Calculated properties

When LiGe3SbTe5 (space group R3m) is calculated with a photovoltaic cell's simulation (drift-diffusion, with HSE06's gap and AMSET on r2SCAN's bands), the cell efficiency under the laser at 450 nm is 2.01 %, the fill factor under the laser at 450 nm is 44 %, the short-circuit current per watt under the laser at 450 nm is 363 mA/W and the open-circuit voltage under the laser at 450 nm is 0.13 V.
We ran diffusion Monte Carlo on cohesion (with LDA's fixed nodes, against r2SCAN) on AlVO4-type AlPO4 (space group P-1) and found that its correction by diffusion Monte Carlo to the cohesive energy is 0.03 eV per atom.